compound, space group, functional, remark, total magnetic moment per atom [μ_B/atom]
Y5Ge3, #193, DFT (r2SCAN), -, 0.00
MoHg7P13, P-3, r2SCAN+rVV10, the magnetic order is undecided, 0.14